[HSE06] a vacancy of S in free-standing monolayer MoSSe (Janus 2H) (remark: a charge is only barely stable): favored charge state with the Fermi energy at the gap centre = 0.00 e, largest stable q (signed) = 1 e, lower limit of the stable charge-state range = -1 e
[HSE06] La2Sn5 (space group Cmmm), r2SCAN structure, axes a < c < b: average carrier speed at the Fermi level = 7.26 ×10⁵ m/s
[B2GP-PLYP-D3(BJ)//ωB97X-D3(BJ)] the gas-phase dissociative electron attachment e⁻ + SeCl(NH2) → Se(NH2)⁻ + Cl (remark: not checked against measurements): thermochemical reaction threshold ΔE(0 K) = 1.18 eV
[HSE06 on r²SCAN geometries] amorphous In-Ga-Zn-O (In:Ga:Zn = 3:2:1), Ga atom (bonded to 5 O; 2.71 Å from the defect) at an O vacancy holding two H (charge 0; as two H on metals; the missing O was bonded to 2 In and 1 Zn; nearest metals In at 2.0 Å, Zn at 2.3 Å, In at 2.4 Å, Ga at 2.8 Å and Ga at 3.4 Å) (remark: such values missed their lab check; a learned potential made the glass): NQCC C_Q for Ga-71 = -26.0 MHz
[PBEsol] amorphous SiO2 with 4.1 OH per nm², band of the rock of SiH2 bonded to I and O (mixed with the skeletal bend at SiH2 bonded to I and O; twist of SiH2 bonded to I and O; one mode per cell) at the reacting site after the step O-H* + SiH2I2 → O-SiH2I* + HI, 1.5 nm² cell (remark: such values missed their lab check in r2SCAN+rVV10; one small patch, and a learned potential made the glass; the product may have lower forms): harmonic normal-mode frequency = 541 cm^-1
[HISS] near-interface Hf interstitial in the m-HfO2(001)/a-SiO2 stack, amorphous SiO2 layer, 1.1 Å away from interface 2, bonded to 5 oxygen atom(s) when the charge is +4 and 6 when it is -2 (remark: one site in one model; a metastable level in HSE06; includes a wider rearrangement of the stack; the defect moves or rebonds away from this site; the same calculation in HSE06 missed its lab check): thermodynamic transition level ε(+3/+2) referenced to the valence band maximum of monoclinic HfO2 = 3.09 eV, thermodynamic transition level ε(+2/+1) referenced to the valence band maximum of monoclinic HfO2 = 5.31 eV, thermodynamic transition level ε(+1/0) referenced to the valence band maximum of monoclinic HfO2 = 4.35 eV, thermodynamic transition level ε(0/-1) referenced to the valence band maximum of monoclinic HfO2 = 6.51 eV, thermodynamic transition level ε(-1/-2) referenced to the valence band maximum of monoclinic HfO2 = 6.26 eV
[PBEsol ΔSCF on r²SCAN+rVV10 geometries] hydroxylated monoclinic ZrO2(-111), with 4.5 bridging OH per nm², O atom (bonded to C; one of 5 alike) of intact adsorbed Mo(CO)6, coverage 0.75 per nm² (remark: its lab check passed, but had no case like this): EB(O 1s) (adsorbate-free surface E_vac = 0, calibrated to one experimental line) = 539.16 eV, ΔBE(O 1s) vs. the substrate peak = 4.33 eV
[HISS] F on O's site in amorphous In-Ga oxide (In:Ga = 2:1), at an O site originally bonded to In at 2.12 Å, In at 2.15 Å, In at 2.24 Å, In at 2.26 Å (remark: a learned potential made the glass; not checked against measurements; one site in one model): transition level (+1/−1) below Ec = -0.69 eV
[LDA] HfO2, tetragonal, S.G. P42/nmc, cation sites 12.5% La and 12.5% Nb, σ = 0, single SQS configuration, Hf24La4Nb4O64 (remark: the same calculation in r2SCAN+rVV10 missed its lab check): energy relative to the polar o-phase (Pca2_1) = -28.3 meV per formula unit
[RPBE] one adsorbed silver atom on the (111) surface of Ag (remark: the same calculation in r2SCAN+rVV10 missed its lab check on barriers): lowest hopping diffusion barrier = 0.053 eV
[HSE06] interstitial O in amorphous In-Zn oxide (In:Zn = 5:1), at a site where it rests at charge 0 as a peroxide ion, with O bonded to In at 2.12 Å, In at 2.19 Å, and O bonded to In at 2.18 Å, In at 2.42 Å (remark: a learned potential made the glass; not checked against measurements, and a related check on crystals missed; a single hole may be bound too weakly; one site in one model): effective two-electron correlation energy (U_eff) = -1.05 eV
[HSE06] diamond cubic Si (space group Fd-3m), Mn on Si's site, charge +1, spin 1, about Td symmetry, nucleus: Mn with 4 Si at 2.48 to 2.49 Å, part of the defect and with the most spin (remark: transition-metal guests' couplings missed their lab check; may be spin-contaminated; the orbital term is left out, and may be large): isotropic part of the manganese-55 hyperfine interaction = -44.3 MHz, uniaxial hyperfine parameter b of manganese-55 (defined by A∥ = a + 2b) = 0.00 MHz
[rev-vdW-DF2] the reaction CH2CN* → CHCN* + H* on W(110): C-H separation at the saddle point for the dissociating bond = 1.43 angstrom, magnitude of the TS imaginary frequency with the slab atoms held fixed = 1012 cm^-1, transition-state net Bader charge of the adsorbate = -1.83 e, ΔZPE‡ (forward) = -0.16 eV
[CCSD(T)//ωB97X-D3(BJ)] the gas-phase dissociative ionization e⁻ + Mn(CO)3 → Mn(CO)2 + CO⁺ + 2 e⁻ (remark: not checked against measurements; spin-contaminated): thermochemical reaction threshold ΔE(0 K) = 14.96 eV
[HSE06 on r²SCAN geometries] amorphous In-Ga-Zn-O (In:Ga:Zn = 1:1:2), In atom (neighbours O at 2.10, 2.14, 2.20, 2.26, 2.27 and 2.31 Å; nearest metal Zn at 3.28 Å; 4.74 Å from the defect) at an O vacancy (charge +1; the missing O was bonded to 1 In, 1 Ga and 2 Zn; nearest metals Ga at 1.7 Å, Zn at 2.2 Å, In at 2.4 Å, Zn at 2.9 Å and Ga at 3.2 Å) (remark: not checked against measurements; a learned potential made the glass; this method's Ga and In couplings were 30 to 70% too small in two measured radicals; the isotropic part lacks core polarization; this form is never the stable one in HSE06): isotropic hyperfine parameter a for In-115 = 60.7 MHz, ¹¹⁵In hyperfine coupling tensor principal component (smallest in magnitude) = 57.7 MHz, ¹¹⁵In A-tensor principal value (middle by absolute value) = 58.2 MHz, A_max(¹¹⁵In) (hyperfine principal value of largest magnitude) = 66.2 MHz
[ωB97M-V//ωB97X-D3(BJ)] gaseous Ge(CF3), name: (trifluoromethyl)germanium: Ge 4p contribution to the orbital occupied by the extra electron at the optimized anion geometry = 95 %, excess-electron orbital RMS radius (optimised anion) = 1.9 angstrom